hybrid DFT (HSE06) run on V_P near the interface of pseudomorphic In0.5Ga0.5As on InP(001), distance from interface 1 into InP = 5.2 Å, 4 bonds to In (remark: one site in one model; one charge is only metastable; this method missed its lab check) finished: vertical CTL from q = +2 to q = +1 with respect to the In0.5Ga0.5As VBM = 0.23 eV, Franck-Condon relaxation energy in charge state +1 after the vertical transition from +2 = 0.67 eV, ΔQ (+2/+1) = 11.8 amu^½ Å
hybrid DFT (HSE06) run on a Ga vacancy near the interface of Al2O3 on In0.5Ga0.5As(110), 9.1 Å into the In0.5Ga0.5As from interface 2, the lower (110) face of In0.5Ga0.5As against Al2O3, at a site bonded to 4 As (remark: one site in one model; one charge is only metastable; the defect moves or rebonds away from this site; this method missed its lab check; includes rebonding) finished: vertical CTL from q = 0 to q = -1 with respect to the In0.5Ga0.5As VBM = 1.08 eV, Franck-Condon relaxation energy in charge state -1 after the vertical transition from 0 = 0.50 eV, ΔQ (0/-1) = 24.5 amu^½ Å